Crystal  Space group  Method  Remark  Highest optical phonon frequency at Γ [cm-1]
RuNiGe2Si2  R-3m  SevenNet-l3i5 (machine-learned potential)  without LO-TO splitting  294
TaIr3Al2  P4/mmm  PET-MAD-S 1.6 (machine-learned potential)  without LO-TO splitting  401